r2SCAN run on Ce2Ir7 in R-3m, No. 166 finished: cell volume per atom = 17.7 A^3/atom